First-principles data

Q: What does HSE06@PBE give for cubic K8 Se1 Te3 in Pm$\bar{3}$m, no. 221?
A: The calculated band gap is 2.71 eV.

Task: estimate the Tersoff (force field) result for BC8 Ge (under biaxial strain of -3% in the (111) plane).
Answer: E$_{strain}$ 16.37 meV/atom and average of the two in-plane principal stresses (tension taken as positive) -4.235 GPa

Q: What does WC give for YN in Fm-3m (on the lattice of LuN)?
A: The DOS within ~0.2 eV of E$_F$ is 0.026 states/eV per atom.

Q: What does GGA-PBE give for tetragonal Ba1 Ge1 Hf1 in P4/nmm, no. 129?
A: The formation energy from the elements is -0.41 eV atom⁻¹.

Task: estimate the GGA-PBEsol result for rhombohedral Ge4 Ni1 Ru1 in R$\bar{3}$m, no. 166 (under biaxial strain of +2% in the (11$\bar{2}$0) plane).
Answer: unit-cell parameter a 4.087 Å, lattice parameter c 20.52 Å, crystallographic density D$_x$ 7.749 g cm⁻³, ⟨d$_{NN}$⟩ 2.475 Å, distance from nickel to the closest atom in its first coordination shell 2.465 Å and longest Ni bond length in the first coordination shell 2.516 Å

Q: What does PET-OMAD-S (machine-learned potential) give for Fe in Fm-3m (-0.8% biaxial strain in the (001) plane)?
A: The E$_{strain}$ is 2.182 meV/atom and the average of the two in-plane principal stresses (tension taken as positive) is -4.516 GPa.

Q: What does LDA give for GeSe2 in P3221?
A: The cell volume per atom is 25.0 Å³/atom.

Q: What does GGA-PBE give for Sc5AlIn2N8 in P2 (-2.25% biaxial strain in the (001) plane) (remark: doubtful)?
A: The CBM effective mass is 0.45 m_e.

Task: estimate the HSE06@PBE result for monoclinic Al1 Ga1 Lu2 O6 in Cm, no. 8.
Answer: calculated band gap 5.15 eV

Task: estimate the LAK result for cubic Hf3 In1 N4 in Pm$\bar{3}$m, no. 221.
Answer: DOS within ~0.2 eV of E$_F$ 0.296 states/eV per atom

Task: estimate the optB86b-vdW result for tetragonal In1 Lu3 N4 in I4/mmm, no. 139.
Answer: CBM effective mass 0.23 m_e

Task: estimate the HSE result for LiCuI2 in P4/mmm.
Answer: calculated minimum direct band gap 2.922 eV